{"compound": "Ta2Ir", "space_group": "I4/mmm", "system": "+2% uniaxial strain along [001], other dimensions held", "method": "DFT (r2SCAN)", "mean distance to the nearest neighbour [Å]": 2.807, "shortest distance from Ir to its first shell of neighbours [Å]": 2.807, "longest distance from Ir to its first shell of neighbours [Å]": 2.889}